First-principles data

Task: estimate the r²SCAN+rVV10 result for a 6-atom palladium nucleus on the surface of monolayer MoSe2 (lowest-energy geometry found, no chemical reaction with the support) (remark: this method missed its lab check; this method wrongly makes the bulk metal magnetic).
Answer: energy per atom relative to the bulk metal 1.61 eV

Q: What does rev-vdW-DF2 give for the band of the Al-O stretch of O bonded to Al, C and two Mo (mixed with the skeletal bend at O bonded to Al, C and two Mo; skeletal bend at Mo bonded to Al, 10 Mo and O; the higher in wavenumber of 2 such; one mode per cell) at the reacting site after the step AlMe2(OiPr) → AlMe(OiPr)* + Me* on pristine Mo(110) slab (1.1 nm² supercell) (remark: such values missed their lab check in r2SCAN+rVV10; the product may have lower forms)?
A: The harmonic wavenumber is 465 cm-1.

Q: What does ωB97M-V/C-PCM//B3LYP-D4 give for HF-induced splitting of Ge(OH)3-OGe(OH)3 (GeO2 model cluster) at its Ge–O bond under aqueous conditions (1 M etchant, 4 more waters treated explicitly, associative channel) (remark: this method missed its lab check)?
A: The Gibbs energy of the reactant complex relative to the separated reactants (25 °C) is 22.9 kJ/mol, the Gibbs energy of the first transition state relative to the separated reactants (Ge-F forms, 25 °C) is 31.4 kJ/mol, the Gibbs energy of the intermediate relative to the separated reactants (adduct, 25 °C) is 9.5 kJ/mol, the Gibbs energy of the second transition state relative to the separated reactants (Ge-O breaks and H transfer, 25 °C) is 51.0 kJ/mol and the Gibbs energy of the product complex relative to the separated reactants (25 °C) is 9.9 kJ/mol.

Q: What does PBEsol on rescaled r²SCAN geometries give for brittle cleavage parallel to the (111) crystallographic plane of Al2MgO4 in Fd-3m (spinel structure, a corrugated cut whose sides interlock by 0.65 Å, with Mg outermost on one side and O on the other) (remark: not checked against measurements; may depend on the slab's thickness)?
A: The relaxed work of separation (both faces together, in the 1×1 cell) is 5.26 J/m².